(110) zinc blende aluminum phosphide surface (space group F4̄3m), thickness t = 15.6 Å | HSE06@PBE | computed energy band gap 2.0 eV [experiment: bulk AlP (zincblende, F-43m): band gap 2.52 eV (300 K, indirect)]
Ge₄H, sheet | HSE06 | computed energy band gap 0.8 eV